Within r2SCAN, Zr3N4 [Fd-3m] is found to have a F_vib including zero-point energy at 50 K of 67 meV atom⁻¹, a F_vib including zero-point energy at 100 K of 66 meV atom⁻¹, a F_vib including zero-point energy at 200 K of 57 meV atom⁻¹, a F_vib including zero-point energy at 298 K of 42 meV atom⁻¹, a F_vib including zero-point energy at 600 K of -42 meV atom⁻¹ and a F_vib including zero-point energy at 1000 K of -209 meV atom⁻¹.